As measured, SnO2 (P42/mnm) has an electron affinity of 4.8 eV. The (110) facet of alpha-PbO2-type SnO2 [Pbcn] (7.3 Å film) was studied in PBEsol, where its CBM depth below vacuum equals 5.90 eV.